Calculated properties

Q: What does r2SCAN+rVV10 give for wurtzite AlN with Zn on 8.33% of the cation sites and Ge on 8.33% of the cation sites (stress-free, one quasi-random Al40Zn4Ge4N48 cell)?
A: The mean basal-plane Born effective charge of Al (⊥ c) is 2.56 e, the mean Born dynamical charge of Al along [0001] or [001] (c axis) is 2.70 e, the mean basal-plane Born effective charge of Zn (⊥ c) is 1.75 e, the mean Born dynamical charge of Zn along [0001] or [001] (c axis) is 1.90 e, the mean basal-plane Born effective charge of Ge (⊥ c) is 3.02 e and the mean Born dynamical charge of Ge along [0001] or [001] (c axis) is 3.27 e.

Task: estimate the r2SCAN+rVV10 result for wurtzite AlN with Mg on 6.25% of the cation sites and compensating vacancies on 2.08% of the N sites (stress-free, one quasi-random Al45Mg3N47 cell).
Answer: mean basal-plane Born effective charge of Al (⊥ c) 2.51 e, mean Born dynamical charge of Al along [0001] or [001] (c axis) 2.66 e, mean basal-plane Born effective charge of Mg (⊥ c) 1.79 e, mean Born dynamical charge of Mg along [0001] or [001] (c axis) 1.99 e, mean basal-plane Born effective charge of N (⊥ c) -2.52 e and mean Born dynamical charge of N along [0001] or [001] (c axis) -2.67 e

Task: estimate the r2SCAN+rVV10 result for monoclinic (P21/c) HfO2 with Al on 6.25% of the cation sites and Ta on 6.25% of the cation sites (clamped to the polar phase's (001) plane at +2% biaxial strain, in its own lowest orientation, one quasi-random Hf28Al2Ta2O64 cell).
Answer: average Born effective charge of Al 3.47 e, average Born effective charge of Hf 5.12 e, average Born effective charge of Ta 6.20 e and average Born effective charge of O -2.54 e

Task: estimate the r2SCAN+rVV10 result for wurtzite-type Al0.67Sc0.33N with gallium substituted on 8.33% of the cation sites ((0001) film at -3% biaxial strain, one quasi-random Al28Sc16Ga4N48 cell).
Answer: mean basal-plane Born effective charge of Al (⊥ c) 2.62 e, mean Born dynamical charge of Al along [0001] or [001] (c axis) 2.72 e, mean basal-plane Born effective charge of Sc (⊥ c) 3.05 e, mean Born dynamical charge of Sc along [0001] or [001] (c axis) 3.15 e, mean basal-plane Born effective charge of Ga (⊥ c) 2.61 e and mean Born dynamical charge of Ga along [0001] or [001] (c axis) 2.80 e

Task: estimate the r2SCAN+rVV10 result for wurtzite AlN co-doped with Li (4.17% of cation sites) and Si (8.33% of cation sites) (stress-free, one quasi-random Al42Si4Li2N48 cell).
Answer: mean basal-plane Born effective charge of Al (⊥ c) 2.54 e, mean Born dynamical charge of Al along [0001] or [001] (c axis) 2.70 e, mean basal-plane Born effective charge of Si (⊥ c) 3.08 e, mean Born dynamical charge of Si along [0001] or [001] (c axis) 3.23 e, mean basal-plane Born effective charge of Li (⊥ c) 0.88 e and mean Born dynamical charge of Li along [0001] or [001] (c axis) 0.94 e

Q: What does r2SCAN+rVV10 give for wurtzite AlN with Dy on 4.17% of the cation sites (stress-free, one quasi-random Al46Dy2N48 cell)?
A: The mean basal-plane Born effective charge of Al (⊥ c) is 2.55 e, the mean Born dynamical charge of Al along [0001] or [001] (c axis) is 2.69 e, the mean basal-plane Born effective charge of Dy (⊥ c) is 3.08 e, the mean Born dynamical charge of Dy along [0001] or [001] (c axis) is 3.24 e, the mean basal-plane Born effective charge of N (⊥ c) is -2.57 e and the mean Born dynamical charge of N along [0001] or [001] (c axis) is -2.72 e.

Task: estimate the r2SCAN+rVV10 result for wurtzite AlN co-doped with Sr (12.5% of cation sites) and Zr (12.5% of cation sites) (stress-free, one quasi-random Al36Sr6Zr6N48 cell).
Answer: mean basal-plane Born effective charge of Al (⊥ c) 2.63 e, mean Born dynamical charge of Al along [0001] or [001] (c axis) 2.73 e, mean basal-plane Born effective charge of Zr (⊥ c) 3.80 e, mean Born dynamical charge of Zr along [0001] or [001] (c axis) 4.05 e, mean basal-plane Born effective charge of Sr (⊥ c) 2.28 e and mean Born dynamical charge of Sr along [0001] or [001] (c axis) 2.29 e

Q: What does r2SCAN+rVV10 give for wurtzite AlN with Zn on 25% of the cation sites and Ta on 12.5% of the cation sites (stress-free, one quasi-random Al30Zn12Ta6N48 cell)?
A: The mean basal-plane Born effective charge of Al (⊥ c) is 2.67 e, the mean Born dynamical charge of Al along [0001] or [001] (c axis) is 2.78 e, the mean basal-plane Born effective charge of Ta (⊥ c) is 3.85 e, the mean Born dynamical charge of Ta along [0001] or [001] (c axis) is 4.66 e, the mean basal-plane Born effective charge of Zn (⊥ c) is 1.84 e and the mean Born dynamical charge of Zn along [0001] or [001] (c axis) is 2.01 e.

Q: What does r2SCAN+rVV10 give for monoclinic (P21/c) Hf0.5Zr0.5O2 with Al on 6.25% of the cation sites and compensating vacancies on 1.56% of the O sites (clamped to the polar phase's (001) plane at +1% biaxial strain, in its own lowest orientation, one quasi-random Hf15Zr15Al2O63 cell)?
A: The average Born effective charge of Al is 3.33 e, the average Born effective charge of Hf is 5.12 e, the average Born effective charge of Zr is 5.22 e and the average Born effective charge of O is -2.57 e.

Task: estimate the r2SCAN+rVV10 result for wurtzite-type AlN with boron substituted on 16.7% of the cation sites ((0001) film at -2% biaxial strain, one quasi-random Al40B8N48 cell).
Answer: mean basal-plane Born effective charge of Al (⊥ c) 2.54 e, mean Born dynamical charge of Al along [0001] or [001] (c axis) 2.69 e, mean basal-plane Born effective charge of B (⊥ c) 2.28 e, mean Born dynamical charge of B along [0001] or [001] (c axis) 2.39 e, mean basal-plane Born effective charge of N (⊥ c) -2.49 e and mean Born dynamical charge of N along [0001] or [001] (c axis) -2.64 e